{"formula": "aminated monoclinic HfO2(001), with 3.8 bridging NH2 and 3.8 bridging OH per nm²", "case": "reaction N-H* + Hf(NMe2)4 → N-Hf(NMe2)3* + HNMe2 (Hf(NMe2)4 = tetrakis(dimethylamido)hafnium), 1.06 nm² cell", "xc": "rev-vdW-DF2//r2SCAN+rVV10", "remark": "r2SCAN+rVV10 missed its lab check on barriers; the slab has a lower form", "saddle-point energy relative to the isolated reactants [eV]": -0.41}